MoP (No. 187), neutral Mo-site vacancy (V_Mo); optB86b-vdW on r²SCAN geometries (remark: not checked against measurements); formation energy (against bulk Mo): 2.24 eV
freestanding ZrO2 thin film with (111) surfaces and 5 cation layers derived from the cubic P-43m structure, 2 H2O adsorbed on each surface per 45 Å² cell; one-shot HSE06 on r²SCAN+rVV10 orbitals and geometries (remark: the same calculation in r2SCAN+rVV10 missed its lab check; the film left that phase as it relaxed, and what it became depends on the search; the bare film was held to its symmetry); energy change from the bare film (per H2O taken up, negative if favorable): -1.242 eV
the reaction TiBr4* + SiCl3* → TiBr3* + SiBrCl3* on Si-terminated C49-TiSi2(021) (axes a < c < b); harmonic transition-state theory on r²SCAN+rVV10//rev-vdW-DF2 (remark: the same calculation in rev-vdW-DF2 missed its lab check on barriers; the path may rise further; only an estimate, as no saddle converged; further bonds break past the saddle); log10 of the forward rate constant in s⁻¹ (200 °C, per site at unit coverages): 12.7; log10 of the forward rate constant in s⁻¹ (300 °C, per site at unit coverages): 12.6; log10 of the forward rate constant in s⁻¹ (400 °C, per site at unit coverages): 12.5
H3PO4 + SiH(OH)2(NHSiH3) reaction leading to SiH3(NH2) + P(O)(OH)2(OSiH(OH)2) in an aqueous medium, pure water as a continuum only, non-dissociated solutes at 1 mol/L; r²SCAN-D4/SMD//B3LYP-D4 (remark: checked against only a few measurements); Gibbs energy of reaction at 25 °C: -31.1 kJ/mol
reaction Ru(C6H6)(chd)* → Ru(chd)* + C6H6* on Ru(0001) precovered with 3.8 NH per nm², 1.59 nm² cell, chd: 1,3-cyclohexadiene; rev-vdW-DF2 (remark: this method missed its lab check on clean surfaces' barriers; the path may rise further; only an estimate, as no saddle converged); activation barrier from the adsorbed reactant: 0.97 eV
a-In–Ga–Zn–O with cation ratio In:Ga:Zn = 2:1:1, O atom (bonded to 1 In, 1 Ga and 1 Zn at 1.83 to 2.12 Å), sample 2, generated by quenching, no defect introduced; LAK on r²SCAN geometries (remark: such values missed their lab check; a learned potential made the glass); quadrupole coupling C_Q of ¹⁷O: 4.52 MHz
gas-phase dissociation CdMe → Cd + CH3; ωB97M-V//ωB97X-D3(BJ) (remark: not checked against measurements); bond dissociation energy at 0 K: 0.47 eV
tetragonal (P42/nmc) Hf0.5Zr0.5O2 with Ce on 12.5% of the cation sites, clamped to the polar phase's (111) plane at -2% biaxial strain, in its own lowest orientation, one quasi-random Hf14Zr14Ce4O64 cell; r²SCAN+rVV10 (remark: not checked against measurements; the tetragonal cell is distorted, and is tetragonal only on average); mean optical permittivity: 5.16
a shorted capacitor of wurtzite Al0.67Sc0.33N (0001) between Pt(111) electrodes, 10 cation planes thick, ordered alloy with zigzag chains of the rarer cation, fcc Pt strained to fit the film, abrupt single-domain model; TASK on r²SCAN+rVV10 geometries (remark: not checked against measurements); out-of-plane electric field in the film (negative if it opposes the polarization): 1.5 MV/cm
P2O5-SiO2 glass with an atomic ratio Si:P of 8:1 (model composition Si32P4O74), reaction Si-O + HCl → Si-Cl + H-O of one molecule with one Si-O bond, one bond selected for low ETS, r = 1.63 Å, CN(attacked Si) = 4 O, CN(leaving O) = 2 Si, θ(Si–O–Si) = 127°; rev-vdW-DF2 on r²SCAN+rVV10 geometries (remark: not checked against measurements; the glass is a bond-switching model); energy of the molecule beside the bond before it reacts (relative to the free gas and the empty glass): -0.30 eV
gaseous CoCp(C2H4)2, name: (cyclopentadienyl)bis(ethylene)cobalt; ωB97X-D3(BJ); zero-point energy: 5.337 eV
Cl atom elimination from RuH2Cl2 upon gas-phase electron capture to leave the RuH2Cl⁻ anion; B2GP-PLYP-D3(BJ)//ωB97X-D3(BJ) (remark: not checked against measurements); thermochemical threshold energy at 0 K: 1.43 eV
a-In–Ga–Zn–O with cation ratio In:Ga:Zn = 3:1:1, O atom (bonded to 2 In and 1 Ga at 1.87 to 2.17 Å), sample 3, generated by quenching, no defect introduced; r²SCAN with semicore states (remark: such values missed their lab check; a learned potential made the glass); quadrupole coupling C_Q of ¹⁷O: 4.86 MHz
fcc Cu(111)–B32 LiAl(110) contact, stack given from the bottom upwards, 10:2 matched surface cells, coherency strain up to 1.2%, azimuthal misorientation 6° between successive crystals' close-packed rows; RPBE (remark: the same calculation in r2SCAN missed its lab check; an idealized interface); work of adhesion (between the lower Cu and the upper LiAl): 1.80 J/m²
polar orthorhombic (Pca21) HfO2 with Y on 3.12% of the cation sites and Nb on 3.12% of the cation sites, stress-free, one quasi-random Hf30YNbO64 cell, uniform polarization reversal through the tetragonal structure; r²SCAN+rVV10; mean travel of the anions relative to the cations: 0.572 Å; effective charge of an anion over its travel: -1.95 e
c-BN, interstitial O atom (O_i), net charge: +1, unpaired electrons: 1; PBEsol (partly with r²SCAN force constants) + T-matrix (remark: not checked against measurements; the defect's scattering is probably a little low; a weak resonance can come from the cell's size; leaves out scattering by the defect's spin or reorientation; from a small supercell, whose images affect the defect strongly); resonant phonon-scattering frequency: 9.5 THz
beta-Si3N4, Re incorporated on the Si sublattice (Re_Si), μ_tot(q = -1) = 0 μB, μ_tot(q = -2) = 1 μB, q = -1 in a metastable atomic configuration; r2SCAN (remark: one charge is never the lowest (negative U); such values missed their lab check); relaxation energy (charge -1, from the geometry of charge -2): 0.85 eV; Huang Rhys factor (charge -1, from the geometry of charge -2): 22; effective phonon energy (charge -1, along the -1/-2 configuration coordinate): 32 meV; relaxation energy (charge -2, from the geometry of charge -1): 0.83 eV; Huang Rhys factor (charge -2, from the geometry of charge -1): 22; effective phonon energy (charge -2, along the -1/-2 configuration coordinate): 30 meV
amorphous Si2N2O substrate exposing 1.7 NH2, 3.4 OH and 3.4 NH sites per square nanometer, reaction O-H* + MoOCl4 → O-MoCl4(OH)*, A = 1.18 nm² per cell; r²SCAN+rVV10 (remark: this method missed its lab check on barriers; a higher saddle may lie on the way; its edge-sharing tetrahedra may be unusually reactive; one patch of a glass that a learned potential made; the slab has a lower form); activation barrier (from the adsorbed state): 0.73 eV; transition-state energy (relative to the separated reactants): -0.40 eV
zincblende GaAs, Ga antisite on the As site (Ga_As), charge -1, spin 1/2, about C3v symmetry, nucleus: As with 4 Ga at 2.44 to 2.48 Å, 3.95 Å from the atom with the most spin, mean of 3 alike; HSE06; quadrupole coupling eQVzz/h of ⁷⁵As: -16.6 MHz; field-gradient asymmetry η: 0.36; net spin on the atom (in its Voronoi cell): 0.035 electrons; net s spin on the atom (in its PAW sphere): 0.002 electrons; net p spin on the atom (in its PAW sphere): 0.019 electrons
the reaction MoO(OH)I2* → MoO2I2* + H* on Mo(321); harmonic transition-state theory on optB88-vdW//rev-vdW-DF2 (remark: the same calculation in rev-vdW-DF2 missed its lab check on barriers; a bond is so stretched that an adsorbate may be little more than its pieces; the barrier may be far too high, as the path may not begin at the reactant's lowest pose); log10 of the forward rate constant in s⁻¹ (200 °C): 5.4; log10 of the forward rate constant in s⁻¹ (300 °C): 6.8; log10 of the forward rate constant in s⁻¹ (400 °C): 7.7
dissociative ionization of gas-phase GeHBr3 by electron impact to give GeBr3⁺ + H + 2e⁻; PBE0-D3(BJ)//ωB97X-D3(BJ) (remark: not checked against measurements); thermochemical threshold energy at 0 K: 11.13 eV
AlHBr* dissociation to AlH* + Br* on the (110) face of the γ phase of TiAl, Al-terminated; r²SCAN+rVV10//rev-vdW-DF2 (remark: this method puts whole depositions too far uphill; the slab's lower magnetic state isn't used); reaction energy (each species adsorbed separately): 0.19 eV
diamond cubic Si, F-Pt pair (F_i–Pt_Si), charge 0, spin 1/2, about Cs symmetry, nucleus: Si with 3 Si at 2.34 to 2.36 Å and 1 Pt at 2.35 Å, 2.35 Å from the atom with the most spin, mean of 2 alike; HSE06 (remark: sensitive to the k-mesh; rough, as it's sensitive to the k-mesh; the isotropic part lacks core polarization); isotropic ²⁹Si hyperfine coupling a: -93.2 MHz; axial ²⁹Si hyperfine coupling b (A∥ = a + 2b): -17.4 MHz
initially clean rutile SnO2(110) with 2.3 adsorbed HCl molecules per nm², surface area of 1.29 nm² per cell; r²SCAN+rVV10 (remark: sensitive to the slab's thickness); shift of the vacuum level from the unmodified surface (against the potential deep in the slab): 0.02 eV
Cu2O (No. 224), interstitial Ru atom (Ru_i); r2SCAN (remark: the guest may have taken a host atom's site; this charge state isn't settled); Bader charge of the Ru atom (defect charge +1): 0.56 e
AlCl4(ads) on Al3Sc(111) with Al/Sc termination; r²SCAN+rVV10//rev-vdW-DF2 (remark: the same calculation in rev-vdW-DF2 missed its lab check; some starts fell apart, so it may be short-lived); formation energy (against Al(s), HCl(g) and H2(g)): -6.12 eV
the gas-phase reaction Hf(CH3)2Cp2 + HOSiH2OSiH2OH → Hf(OSiH2OSiH2OH)(CH3)Cp2 + CH4, path: proton relay through the neighboring OH; second reactant: a molecular model of a pair of neighbouring silanols; surface modeled: silica; transition-state theory with Eckart tunneling on PBE0-D3(BJ)//ωB97X-D3(BJ) (remark: not checked against measurements; the direct proton transfer may be lower); log10 of the rate constant in cm³ molecule⁻¹ s⁻¹ (100 °C, high-pressure limit): -18.3; log10 of the rate constant in cm³ molecule⁻¹ s⁻¹ (200 °C, high-pressure limit): -18.2; log10 of the rate constant in cm³ molecule⁻¹ s⁻¹ (300 °C, high-pressure limit): -18.1; log10 of the rate constant in cm³ molecule⁻¹ s⁻¹ (400 °C, high-pressure limit): -18.0
α-Al2O3, Mg incorporated on the Al sublattice (Mg_Al), spin-1/2 center with charge 0 and roughly C1 symmetry; DD-PBE0 on HSE06 geometries; net spin on all the Al atoms: -0.02 electrons; net spin on all the Mg atoms: 0.00 electrons; net spin on all the O atoms: 1.02 electrons
InGaZnO4 (amorphous), Ga atom (bonded to 5 O; 3.88 Å from the defect) at interstitial H (charge -1; as H on metal; nearest metals In at 2.1 Å, In at 2.1 Å, Zn at 2.7 Å, Ga at 2.7 Å and In at 2.7 Å); HSE06 on r²SCAN geometries (remark: such values missed their lab check; a learned potential made the glass; usually not the lowest form at this charge; the sign means little, as η is near 1); quadrupole coupling C_Q of ⁷¹Ga: -20.6 MHz
reaction MoCl4(g) + 3 SiH4(g) → MoSi2(s) + SiCl4(g) + 6 H2(g); CCSD(T) with measured sublimation enthalpies and rev-vdW-DF2's formation energy of the solid; reaction enthalpy at 298 K: -5.77 eV
gas-phase dissociative electron attachment e⁻ + HfCp2H2 → HfCpH2 + Cp⁻; r²SCAN-D4//ωB97X-D3(BJ) (remark: not checked against measurements); thermochemical threshold energy at 0 K: 3.03 eV
gas-phase addition MoO2(acac)2 + NH3 → MoO(acac)2(NH2)(OH), acac: acetylacetonate; ωB97X-D3(BJ); Hirshfeld charge on the Mo in the first reactant: 0.93 e; H-N distance (reacting bond in the second reactant): 1.01 Å; H-N Mayer bond order (reacting bond in the second reactant): 1.00